At the MS0 level, tetragonal VNa2KO4 (I-42m, No. 121) shows an electron effective mass of 2.32 m_0. According to HSE06, monoclinic In2B2PAs3 (Cm, No. 8) has an electron effective mass of 0.25 m_0. At the BEEF-vdW level, monoclinic In2Rb2As2O (C2/m, No. 12) shows an electron effective mass of 0.15 m_0. At the PBEsol level, tetragonal Tl2MgSiSe4 (I-42m, No. 121) shows an electron effective mass of 0.28 m_0. At the PBEsol level, triclinic ordered ZnAs1.75P0.25 (P1, No. 1) shows an electron effective mass of 0.49 m_0. According to r²SCAN, orthorhombic SrGeOSe2 (P212121, No. 19) has an electron effective mass of 0.36 m_0. At the SOGGA level, MgTa2Se4 (Pnnm) shows an electron effective mass of 0.48 m_0. According to OFR2, monoclinic Cd2Rb2SSe2 (C2/m, No. 12) has an electron effective mass of 0.22 m_0. At the mBJ level, In4Al4PNAs6 (I-42m) shows an electron effective mass of 0.13 m_0. At the r²SCAN level, YScN2 (C2/m) (remark: doubtful) shows an electron effective mass of 0.23 m_0. According to HSE06+D3(BJ), a two-dimensional structure of monoclinic GaInSe3 (C2/m, No. 12) (1 ML) has an electron effective mass of 0.27 m_0. According to rVV10, a two-dimensional structure of orthorhombic ZnSn3O4 (Amm2, No. 38) (1 ML) has an electron effective mass of 0.81 m_0. According to r²SCAN, MgGa2Te4 (C2) has an electron effective mass of 0.40 m_0. At the r²SCAN level, cubic AgBC4N4 (P-43m, No. 215) shows an electron effective mass of 2.56 m_0. According to PBEsol, monoclinic Sc5RbTe2Se6 (Cm, No. 8) has an electron effective mass of 0.74 m_0. At the optB88-vdW level, BaLaNO (Pca21) shows an electron effective mass of 0.40 m_0. According to PBEsol, tetragonal TiSiO4 (I41md, No. 109) has an electron effective mass of 1.87 m_0. At the r²SCAN level, rhombohedral Mg3CaO8 (R-3, No. 148) shows an electron effective mass of 1.58 m_0. At the HSE06 level, tetragonal MgCaF4 (P4/mmm, No. 123) shows an electron effective mass of 0.54 m_0. According to HSE06, orthorhombic MgBaS2 (Pnma, No. 62) has an electron effective mass of 0.49 m_0. At the LDA level, AuAlSeS (Cm) (remark: doubtful) shows an electron effective mass of 0.29 m_0. At the r2SCAN+D3(BJ) level, monoclinic ordered ZrSnS3.5Se0.5 (Pm, No. 6) (remark: doubtful: the gap is so narrow that the bands may be inverted) shows an electron effective mass of 0.52 m_0. At the r²SCAN level, tetragonal CdLiRbTe2 (I-4m2, No. 119) shows an electron effective mass of 0.19 m_0. According to rVV10, a two-dimensional structure of monoclinic ordered Hf0.5Zr0.5SSe (C2/m, No. 12) (1 ML) has an electron effective mass of 0.50 m_0. At the WC level, tetragonal Cd3SnSe4 (I-42m, No. 121) shows an electron effective mass of 0.31 m_0. At the r²SCAN level, Na2CdSiSe2S2 (C2) shows an electron effective mass of 0.28 m_0. At the HISS level, trigonal HgCd2SSe2 (P3m1, No. 156) shows an electron effective mass of 0.10 m_0. At the LDA level, cubic RhLiNaKH6 (F-43m, No. 216) shows an electron effective mass of 0.66 m_0. At the r²SCAN level, Pb2SnSeTe2 (P3m1) (remark: doubtful) shows an electron effective mass of 0.14 m_0. According to HISS, hexagonal TeAsCl (P63mc, No. 186) has an electron effective mass of 0.22 m_0. At the PBEsol level, In4AlP3Sb2 (I-4m2) (remark: doubtful: the gap is so narrow that the bands may be inverted) shows an electron effective mass of 0.03 m_0. According to LDA, tetragonal CdMg2CaTe2Se2 (I4/mmm, No. 139) has an electron effective mass of 0.23 m_0.